| crystal | case | theory | remark | coverage-induced change in adsorption energy from the clean surface (positive if weaker) [eV] |
|---|---|---|---|---|
| Ru(acac)2(CO)2 adsorbed on Ru(10-15) precovered with 5.9 CO per nm² | 1.69 nm² cell, acac: acetylacetonate | r²SCAN+rVV10//rev-vdW-DF2 | the same calculation in rev-vdW-DF2 missed its lab check on clean surfaces; an adsorbed state may be short-lived; it binds differently on the clean surface | 0.47 |